Compound & Space group & Case & Theory & Remark & Result \\
\hline
AgAu & Pm$\bar{3}$m & - & WC & - & D(E) averaged from about 0.2 eV below to about 0.2 eV above E$_{F}$ 0.294 states/eV per atom; ΔE (vs. I41/amd phase) 49.08 meV atom⁻¹ \\
Pt$_{8}$Rh & I4/mmm & uniaxial [001] strain of +0.75% & DFT (r2SCAN) & - & D(E) averaged from about 0.2 eV below to about 0.2 eV above E$_{F}$ 1.816 states/eV per atom; strain energy per atom 0.445 meV atom⁻¹; uniaxial stress σ (positive in tension) 1.144 GPa \\
YNi2B2 & Fddd & +1% uniaxial strain along [001] & DFT-PBEsol & - & D(E) averaged from about 0.2 eV below to about 0.2 eV above E$_{F}$ 0.572 states/eV per atom; strain energy per atom 0.453 meV atom⁻¹; uniaxial stress σ (positive in tension) 0.967 GPa \\
ZrMn4In & F-43m & spins up-up-down-down & DFT (r2SCAN) & - & D(E) averaged from about 0.2 eV below to about 0.2 eV above E$_{F}$ 0.976 states/eV per atom; largest local magnetic moment (spin contribution) 3.226 μ_B \\
Ga$_{2}$AuAgLa & P4/nmm & constrained to the LaRhAuGa$_{2}$ lattice & WC & - & D(E) averaged from about 0.2 eV below to about 0.2 eV above E$_{F}$ 0.603 states/eV per atom \\
SnCuSb$_{2}$ & I$\bar{4}$2d & - & DFT (r2SCAN) & - & D(E) averaged from about 0.2 eV below to about 0.2 eV above E$_{F}$ 0.510 states/eV per atom \\
AlWTi$_{2}$ & P4/mmm & - & DFT (LDA) & - & D(E) averaged from about 0.2 eV below to about 0.2 eV above E$_{F}$ 0.587 states/eV per atom; average Fermi velocity 3.971 10⁵ m/s; G$_{Hill}$ 80.12 GPa; E$_{Hill}$ 206.7 GPa; C$_{11}$ 265.5 GPa; C$_{12}$ 129.7 GPa \\
ordered HgS$_{0.6}$Se$_{0.2}$Te$_{0.2}$ & R3m & constrained to the Pb$_{5}$S$_{3}$SeTe lattice & DFT (r2SCAN) & doubtful & D(E) averaged from about 0.2 eV below to about 0.2 eV above E$_{F}$ 0.099 states/eV per atom \\
MnP-type PdGe & Pnma & - & mBEEF & - & D(E) averaged from about 0.2 eV below to about 0.2 eV above E$_{F}$ 0.226 states/eV per atom \\
MoTi$_{2}$N$_{3}$ & Immm & pressure: 6 GPa & DFT (r2SCAN) & - & D(E) averaged from about 0.2 eV below to about 0.2 eV above E$_{F}$ 0.407 states/eV per atom \\
Ir2Rh3Pt2 & C2/m & - & AM05 & - & D(E) averaged from about 0.2 eV below to about 0.2 eV above E$_{F}$ 1.365 states/eV per atom \\
IrFeNb$_{4}$Ta$_{2}$ & Pm & - & BLYP & - & D(E) averaged from about 0.2 eV below to about 0.2 eV above E$_{F}$ 0.693 states/eV per atom \\
NbVCN & C2/m & pressure: 12 GPa & mBEEF & - & D(E) averaged from about 0.2 eV below to about 0.2 eV above E$_{F}$ 0.353 states/eV per atom \\
NiCuO6 & R-3 & - & DFT (r2SCAN) & - & D(E) averaged from about 0.2 eV below to about 0.2 eV above E$_{F}$ 0.792 states/eV per atom \\
HgCa$_{3}$O & Pm$\bar{3}$m & - & optB86b-vdW & - & D(E) averaged from about 0.2 eV below to about 0.2 eV above E$_{F}$ 0.629 states/eV per atom; C$_{44}$ 43.62 GPa \\
PtGe$_{2}$SeTe$_{2}$ & Imm2 & - & DFT (r2SCAN) & - & D(E) averaged from about 0.2 eV below to about 0.2 eV above E$_{F}$ 0.231 states/eV per atom \\